Computed values

Q: What does r²SCAN + T-matrix and Boltzmann transport give for Ca on Ga's site in ZnInGaO4 (R3m) (ordered model, charge -1, no free-carrier scattering, 1e20 defects/cm³) (remark: this method missed its lab check on dopants that give free carriers; the defect's scattering is probably a little low; the real, disordered material conducts heat much less well)?
A: The mode-averaged phonon-defect scattering rate at ν = 0.5 THz is 0.0094 ns⁻¹, the mode-averaged phonon-defect scattering rate at ν = 1 THz is 0.15 ns⁻¹, the mode-averaged phonon-defect scattering rate at ν = 1.5 THz is 0.81 ns⁻¹, the mode-averaged phonon-defect scattering rate at ν = 2 THz is 5.4 ns⁻¹, the mode-averaged phonon-defect scattering rate at ν = 3 THz is 39 ns⁻¹ and the mode-averaged phonon-defect scattering rate at ν = 4 THz is 35 ns⁻¹.

Task: estimate the HSE06 (partly with r²SCAN force constants) + T-matrix and Boltzmann transport result for the point defect Pb_In in indium phosphide (InP) (1×10²⁰ cm⁻³ of defects in the +1 charge state, neglecting phonon-carrier scattering) (remark: the same calculation in r2SCAN missed its lab check on dopants that give free carriers; the defect's scattering is probably a little low).
Answer: mode-averaged phonon-defect scattering rate at ν = 0.5 THz 0.033 ns⁻¹, mode-averaged phonon-defect scattering rate at ν = 1 THz 0.90 ns⁻¹, mode-averaged phonon-defect scattering rate at ν = 1.5 THz 20 ns⁻¹, mode-averaged phonon-defect scattering rate at ν = 2 THz 38 ns⁻¹ and mode-averaged phonon-defect scattering rate at ν = 3 THz 15 ns⁻¹

Task: estimate the r²SCAN + T-matrix and Boltzmann transport result for the point defect Ge_Al in aluminum antimonide (AlSb) (1×10²⁰ cm⁻³ of defects in the +1 charge state, neglecting phonon-carrier scattering) (remark: this method missed its lab check on dopants that give free carriers; the defect's scattering is probably a little low).
Answer: mode-averaged phonon-defect scattering rate at ν = 0.5 THz 0.013 ns⁻¹, mode-averaged phonon-defect scattering rate at ν = 1 THz 0.29 ns⁻¹, mode-averaged phonon-defect scattering rate at ν = 1.5 THz 3.0 ns⁻¹, mode-averaged phonon-defect scattering rate at ν = 2 THz 17 ns⁻¹ and mode-averaged phonon-defect scattering rate at ν = 3 THz 13 ns⁻¹

Task: estimate the r²SCAN + T-matrix and Boltzmann transport result for Y on Zn's site in wurtzite ZnO (P63mc) (charge +1, no free-carrier scattering, 1e20 defects/cm³) (remark: this method missed its lab check on dopants that give free carriers; the defect's scattering is probably a little low; the longest shear waves are probably too slow).
Answer: mode-averaged phonon-defect scattering rate at ν = 0.5 THz 0.69 ns⁻¹ and mode-averaged phonon-defect scattering rate at ν = 1 THz 12 ns⁻¹

Q: What does PBEsol (partly with r²SCAN force constants) + T-matrix and Boltzmann transport give for the point defect Al_Ga in gallium phosphide (GaP) (neutral point defects, number density 1·10²⁰ cm⁻³) (remark: the same calculation in r2SCAN missed its lab check)?
A: The mode-averaged phonon-defect scattering rate at ν = 0.5 THz is 0.0042 ns⁻¹, the mode-averaged phonon-defect scattering rate at ν = 1 THz is 0.072 ns⁻¹, the mode-averaged phonon-defect scattering rate at ν = 1.5 THz is 0.41 ns⁻¹, the mode-averaged phonon-defect scattering rate at ν = 2 THz is 1.7 ns⁻¹ and the mode-averaged phonon-defect scattering rate at ν = 3 THz is 23 ns⁻¹.

Task: estimate the r²SCAN + T-matrix and Boltzmann transport result for the point defect F_P in zinc blende boron phosphide (defect charge +1, spin moment 1 μB, off-site F configuration, n_def = 1×10²⁰ cm⁻³, scattering by free carriers excluded) (remark: this method missed its lab check on dopants that give free carriers; leaves out scattering by the defect's spin or reorientation).
Answer: mode-averaged phonon-defect scattering rate at ν = 1.5 THz 0.33 ns⁻¹, mode-averaged phonon-defect scattering rate at ν = 2 THz 1.1 ns⁻¹, mode-averaged phonon-defect scattering rate at ν = 3 THz 8.6 ns⁻¹, mode-averaged phonon-defect scattering rate at ν = 4 THz 160 ns⁻¹, mode-averaged phonon-defect scattering rate at ν = 6 THz 110 ns⁻¹ and mode-averaged phonon-defect scattering rate at ν = 8 THz 150 ns⁻¹

Q: What does HSE06 (partly with r²SCAN force constants) + T-matrix and Boltzmann transport give for the point defect P_Si in zinc blende Ge0.5Si0.5 (ordered cell, defect charge +1, defect density 1e20 cm⁻³, scattering by free carriers not included) (remark: the same calculation in r2SCAN missed its lab check on dopants that give free carriers; the real, disordered material conducts heat much less well)?
A: The mode-averaged phonon-defect scattering rate at ν = 0.5 THz is 0.00024 ns⁻¹, the mode-averaged phonon-defect scattering rate at ν = 1 THz is 0.0058 ns⁻¹, the mode-averaged phonon-defect scattering rate at ν = 1.5 THz is 0.046 ns⁻¹, the mode-averaged phonon-defect scattering rate at ν = 2 THz is 0.23 ns⁻¹, the mode-averaged phonon-defect scattering rate at ν = 3 THz is 6.0 ns⁻¹ and the mode-averaged phonon-defect scattering rate at ν = 4 THz is 5.1 ns⁻¹.

Q: What does HSE06 (partly with r²SCAN force constants) + T-matrix and Boltzmann transport give for the point defect Fe_Si in 4H-silicon carbide (4H, hexagonal Si site, charge state +1, 1 unpaired electron, defect concentration 1×10²⁰ cm⁻³, free-carrier scattering neglected) (remark: the same calculation in r2SCAN missed its lab check on dopants that give free carriers; the defect's scattering is probably a little low; leaves out scattering by the defect's spin or reorientation; from a small supercell, whose images affect the defect strongly)?
A: The mode-averaged phonon-defect scattering rate at ν = 2 THz is 0.22 ns⁻¹, the mode-averaged phonon-defect scattering rate at ν = 3 THz is 1.3 ns⁻¹, the mode-averaged phonon-defect scattering rate at ν = 4 THz is 5.6 ns⁻¹, the mode-averaged phonon-defect scattering rate at ν = 6 THz is 180 ns⁻¹, the mode-averaged phonon-defect scattering rate at ν = 8 THz is 120 ns⁻¹ and the mode-averaged phonon-defect scattering rate at ν = 12 THz is 91 ns⁻¹.

Task: estimate the PBEsol (partly with r²SCAN force constants) + T-matrix and Boltzmann transport result for the point defect As_Al in alpha-alumina (q = -2, As relaxed off-site, no electron–phonon scattering, defect density 1e20 cm⁻³) (remark: the same calculation in r2SCAN missed its lab check on dopants that give free carriers; the defect's scattering is probably a little low).
Answer: mode-averaged phonon-defect scattering rate at ν = 2 THz 3.5 ns⁻¹, mode-averaged phonon-defect scattering rate at ν = 3 THz 140 ns⁻¹, mode-averaged phonon-defect scattering rate at ν = 4 THz 130 ns⁻¹, mode-averaged phonon-defect scattering rate at ν = 6 THz 310 ns⁻¹, mode-averaged phonon-defect scattering rate at ν = 8 THz 220 ns⁻¹ and mode-averaged phonon-defect scattering rate at ν = 12 THz 260 ns⁻¹

Q: What does HSE06 (partly with r²SCAN force constants) + T-matrix and Boltzmann transport give for Ti on Mg's site in MgO (Fm-3m) (charge +2, no free-carrier scattering, 1e20 defects/cm³) (remark: the same calculation in r2SCAN missed its lab check on dopants that give free carriers; the defect's scattering is probably a little low)?
A: The mode-averaged phonon-defect scattering rate at ν = 2 THz is 0.17 ns⁻¹, the mode-averaged phonon-defect scattering rate at ν = 3 THz is 0.92 ns⁻¹, the mode-averaged phonon-defect scattering rate at ν = 4 THz is 3.5 ns⁻¹, the mode-averaged phonon-defect scattering rate at ν = 6 THz is 100 ns⁻¹, the mode-averaged phonon-defect scattering rate at ν = 8 THz is 110 ns⁻¹ and the mode-averaged phonon-defect scattering rate at ν = 12 THz is 160 ns⁻¹.

Q: What does r²SCAN + T-matrix and Boltzmann transport give for H on N's site in wurtzite AlN (P63mc) (charge -2, H relaxed off the site, like an interstitial beside a vacancy, no free-carrier scattering, 1e20 defects/cm³) (remark: this method missed its lab check on dopants that give free carriers; the defect's scattering is probably a little low; its structure depends on the supercell's size)?
A: The mode-averaged phonon-defect scattering rate at ν = 2 THz is 0.93 ns⁻¹, the mode-averaged phonon-defect scattering rate at ν = 3 THz is 7.7 ns⁻¹, the mode-averaged phonon-defect scattering rate at ν = 4 THz is 76 ns⁻¹, the mode-averaged phonon-defect scattering rate at ν = 6 THz is 74 ns⁻¹, the mode-averaged phonon-defect scattering rate at ν = 8 THz is 110 ns⁻¹ and the mode-averaged phonon-defect scattering rate at ν = 12 THz is 170 ns⁻¹.

Q: What does PBEsol (partly with r²SCAN force constants) + T-matrix and Boltzmann transport give for the point defect Co_Ga in monoclinic gallium oxide (octahedral Ga position, charge q = 0, defect density 1e20 cm⁻³) (remark: the same calculation in r2SCAN missed its lab check; the longest shear waves are probably too slow)?
A: The mode-averaged phonon-defect scattering rate at ν = 1 THz is 0.086 ns⁻¹.

Task: estimate the HSE06 (partly with r²SCAN force constants) + T-matrix and Boltzmann transport result for the point defect Li_Be in bromellite (beryllium oxide) (1×10²⁰ cm⁻³ of defects in the -1 charge state, neglecting phonon-carrier scattering) (remark: the same calculation in r2SCAN missed its lab check on dopants that give free carriers; the defect's scattering is probably a little low).
Answer: mode-averaged phonon-defect scattering rate at ν = 3 THz 0.29 ns⁻¹, mode-averaged phonon-defect scattering rate at ν = 4 THz 0.97 ns⁻¹, mode-averaged phonon-defect scattering rate at ν = 6 THz 6.4 ns⁻¹, mode-averaged phonon-defect scattering rate at ν = 8 THz 35 ns⁻¹, mode-averaged phonon-defect scattering rate at ν = 12 THz 68 ns⁻¹ and mode-averaged phonon-defect scattering rate at ν = 16 THz 55 ns⁻¹

Q: What does r²SCAN + T-matrix and Boltzmann transport give for the point defect Hf_Si in β-silicon nitride (P63/m) (neutral point defects, number density 1·10²⁰ cm⁻³) (remark: this method missed its lab check; this method makes the pure crystal's conductivity far too high)?
A: The mode-averaged phonon-defect scattering rate at ν = 2 THz is 17 ns⁻¹, the mode-averaged phonon-defect scattering rate at ν = 3 THz is 500 ns⁻¹, the mode-averaged phonon-defect scattering rate at ν = 4 THz is 420 ns⁻¹, the mode-averaged phonon-defect scattering rate at ν = 6 THz is 120 ns⁻¹, the mode-averaged phonon-defect scattering rate at ν = 8 THz is 150 ns⁻¹ and the mode-averaged phonon-defect scattering rate at ν = 12 THz is 130 ns⁻¹.

Q: What does PBEsol (partly with r²SCAN force constants) + T-matrix and Boltzmann transport give for interstitial O in cubic BAs (F-43m) (neutral, 1e20 defects/cm³) (remark: the same calculation in r2SCAN missed its lab check; from a small supercell, whose images affect the defect strongly; rough, as an atom is too loosely held to be harmonic)?
A: The mode-averaged phonon-defect scattering rate at ν = 1.5 THz is 1.3 ns⁻¹, the mode-averaged phonon-defect scattering rate at ν = 2 THz is 0.47 ns⁻¹, the mode-averaged phonon-defect scattering rate at ν = 3 THz is 2.9 ns⁻¹, the mode-averaged phonon-defect scattering rate at ν = 4 THz is 29 ns⁻¹, the mode-averaged phonon-defect scattering rate at ν = 6 THz is 41 ns⁻¹ and the mode-averaged phonon-defect scattering rate at ν = 8 THz is 36 ns⁻¹.

Q: What does HSE06 (partly with r²SCAN force constants) + T-matrix and Boltzmann transport give for the Al vacancy in aluminum arsenide (AlAs) (1×10²⁰ cm⁻³ of defects in the -3 charge state, neglecting phonon-carrier scattering) (remark: the same calculation in r2SCAN missed its lab check on dopants that give free carriers; the defect's scattering is probably a little low; the change in the bonds probably reaches beyond the atoms calculated; a lower structure may have been missed; this charge state may not be the stable one)?
A: The mode-averaged phonon-defect scattering rate at ν = 0.5 THz is 0.066 ns⁻¹, the mode-averaged phonon-defect scattering rate at ν = 1 THz is 1.2 ns⁻¹, the mode-averaged phonon-defect scattering rate at ν = 1.5 THz is 8.2 ns⁻¹, the mode-averaged phonon-defect scattering rate at ν = 2 THz is 43 ns⁻¹, the mode-averaged phonon-defect scattering rate at ν = 3 THz is 100 ns⁻¹ and the mode-averaged phonon-defect scattering rate at ν = 4 THz is 82 ns⁻¹.

Task: estimate the r²SCAN + T-matrix and Boltzmann transport result for the point defect Si_Hf in m-hafnium oxide (1×10²⁰ cm⁻³ of defects in the -2 charge state, neglecting phonon-carrier scattering) (remark: this method missed its lab check on dopants that give free carriers; the defect's scattering is probably a little low; the host's anharmonic force constants fit less well than usual).
Answer: mode-averaged phonon-defect scattering rate at ν = 1.5 THz 5.6 ns⁻¹, mode-averaged phonon-defect scattering rate at ν = 2 THz 19 ns⁻¹, mode-averaged phonon-defect scattering rate at ν = 3 THz 53 ns⁻¹, mode-averaged phonon-defect scattering rate at ν = 4 THz 77 ns⁻¹, mode-averaged phonon-defect scattering rate at ν = 6 THz 92 ns⁻¹ and mode-averaged phonon-defect scattering rate at ν = 8 THz 120 ns⁻¹

Task: estimate the PBEsol (partly with r²SCAN force constants) + T-matrix and Boltzmann transport result for the point defect C_i in silicon (Si) (neutral point defects, number density 1·10²⁰ cm⁻³) (remark: the same calculation in r2SCAN missed its lab check; rough, as its electronic state depends on the k-points; rough, as it relaxed to another structure than r2SCAN's; that move may be an artifact of one k-point; rough, as its distortion may be an artifact of one k-point).
Answer: mode-averaged phonon-defect scattering rate at ν = 1 THz 1.6 ns⁻¹, mode-averaged phonon-defect scattering rate at ν = 1.5 THz 20 ns⁻¹, mode-averaged phonon-defect scattering rate at ν = 2 THz 270 ns⁻¹, mode-averaged phonon-defect scattering rate at ν = 3 THz 190 ns⁻¹, mode-averaged phonon-defect scattering rate at ν = 4 THz 120 ns⁻¹ and mode-averaged phonon-defect scattering rate at ν = 6 THz 110 ns⁻¹

Q: What does PBEsol (partly with r²SCAN force constants) + T-matrix and Boltzmann transport give for P on Ga's site in zinc-blende GaSb (F-43m) (neutral, 1e20 defects/cm³) (remark: the same calculation in r2SCAN missed its lab check; rough, as its electronic state depends on the k-points; the host's gap nearly or wholly closes in this functional; the force constants are rough)?
A: The mode-averaged phonon-defect scattering rate at ν = 0.5 THz is 1.1 ns⁻¹, the mode-averaged phonon-defect scattering rate at ν = 1 THz is 82 ns⁻¹, the mode-averaged phonon-defect scattering rate at ν = 1.5 THz is 58 ns⁻¹, the mode-averaged phonon-defect scattering rate at ν = 2 THz is 38 ns⁻¹ and the mode-averaged phonon-defect scattering rate at ν = 3 THz is 12 ns⁻¹.

Q: What does r²SCAN + T-matrix and Boltzmann transport give for the point defect Mg_Zr in monoclinic zirconia (P21/c) (1×10²⁰ cm⁻³ of defects in the -2 charge state, neglecting phonon-carrier scattering) (remark: this method missed its lab check on dopants that give free carriers; the defect's scattering is probably a little low; the host's anharmonic force constants fit less well than usual)?
A: The mode-averaged phonon-defect scattering rate at ν = 1.5 THz is 4.3 ns⁻¹, the mode-averaged phonon-defect scattering rate at ν = 2 THz is 15 ns⁻¹, the mode-averaged phonon-defect scattering rate at ν = 3 THz is 73 ns⁻¹, the mode-averaged phonon-defect scattering rate at ν = 4 THz is 78 ns⁻¹, the mode-averaged phonon-defect scattering rate at ν = 6 THz is 100 ns⁻¹ and the mode-averaged phonon-defect scattering rate at ν = 8 THz is 97 ns⁻¹.

Task: estimate the HSE06 (partly with r²SCAN force constants) + T-matrix and Boltzmann transport result for the point defect Si_In in indium arsenide (InAs) (1×10²⁰ cm⁻³ of defects in the +1 charge state, neglecting phonon-carrier scattering) (remark: the same calculation in r2SCAN missed its lab check on dopants that give free carriers; the defect's scattering is probably a little low).
Answer: mode-averaged phonon-defect scattering rate at ν = 0.5 THz 0.055 ns⁻¹, mode-averaged phonon-defect scattering rate at ν = 1 THz 1.4 ns⁻¹, mode-averaged phonon-defect scattering rate at ν = 1.5 THz 15 ns⁻¹ and mode-averaged phonon-defect scattering rate at ν = 2 THz 55 ns⁻¹

Q: What does HSE06 (partly with r²SCAN force constants) + T-matrix and Boltzmann transport give for the point defect P_i in c-boron nitride (1×10²⁰ cm⁻³ of defects in the +3 charge state, neglecting phonon-carrier scattering) (remark: the same calculation in r2SCAN missed its lab check on dopants that give free carriers; the defect's scattering is probably a little low; from a small supercell, whose images affect the defect strongly)?
A: The mode-averaged phonon-defect scattering rate at ν = 3 THz is 0.72 ns⁻¹, the mode-averaged phonon-defect scattering rate at ν = 4 THz is 2.5 ns⁻¹, the mode-averaged phonon-defect scattering rate at ν = 6 THz is 17 ns⁻¹, the mode-averaged phonon-defect scattering rate at ν = 8 THz is 83 ns⁻¹, the mode-averaged phonon-defect scattering rate at ν = 12 THz is 300 ns⁻¹ and the mode-averaged phonon-defect scattering rate at ν = 16 THz is 220 ns⁻¹.

Q: What does PBEsol (partly with r²SCAN force constants) + T-matrix and Boltzmann transport give for the point defect Y_Ge in tetragonal germanium dioxide (1×10²⁰ cm⁻³ of defects in the -1 charge state, neglecting phonon-carrier scattering) (remark: the same calculation in r2SCAN missed its lab check on dopants that give free carriers; the defect's scattering is probably a little low; rough, as an atom is too loosely held to be harmonic)?
A: The mode-averaged phonon-defect scattering rate at ν = 1.5 THz is 1.5 ns⁻¹, the mode-averaged phonon-defect scattering rate at ν = 2 THz is 3.1 ns⁻¹, the mode-averaged phonon-defect scattering rate at ν = 3 THz is 16 ns⁻¹, the mode-averaged phonon-defect scattering rate at ν = 4 THz is 87 ns⁻¹, the mode-averaged phonon-defect scattering rate at ν = 6 THz is 110 ns⁻¹ and the mode-averaged phonon-defect scattering rate at ν = 8 THz is 130 ns⁻¹.

Task: estimate the r²SCAN + T-matrix and Boltzmann transport result for the point defect Ga_Ge in germanium (Ge) (1×10²⁰ cm⁻³ of defects in the -1 charge state, neglecting phonon-carrier scattering) (remark: this method missed its lab check on dopants that give free carriers).
Answer: mode-averaged phonon-defect scattering rate at ν = 0.5 THz 0.0029 ns⁻¹, mode-averaged phonon-defect scattering rate at ν = 1 THz 0.050 ns⁻¹, mode-averaged phonon-defect scattering rate at ν = 1.5 THz 0.34 ns⁻¹, mode-averaged phonon-defect scattering rate at ν = 2 THz 4.4 ns⁻¹, mode-averaged phonon-defect scattering rate at ν = 3 THz 7.0 ns⁻¹ and mode-averaged phonon-defect scattering rate at ν = 4 THz 1.9 ns⁻¹